Simulation summary

According to PET-OMat-S (machine-learned potential), ordered Ta0.25Nb0.75(110) surface in Fm-3m, cubic (film thickness 4.6 Å) has a specific surface energy of 2.12 J/m².
According to LAK, barite-type BaSeO4(100) surface (film thickness 13.7 Å) (remark: doubtful: it includes the strain energy of another functional's geometry) has a specific surface energy of 0.64 J/m².